the gas-phase protolysis RuO(OH)2F2 + H2O → RuO(OH)3F + HF; ωB97X-D3(BJ); r_Ru–O (new bond in product 1) 1.86 angstrom; Mayer bond index for the Ru-O bond formed in the first product 0.96; first product's Hirshfeld charge on ruthenium 0.92 e; d(H–F) of the new bond in the second product 0.93 angstrom; Mayer bond index for the H-F bond formed in the second product 0.97